Calculated properties

DFT-PBE gives monoclinic ScYSi₂O₇ in C2/c, no. 15 (C2 order with 33% unlike pairs) a relative energy vs. the C2 ordering with 100% heteroatomic pairs of 17.03 meV/atom.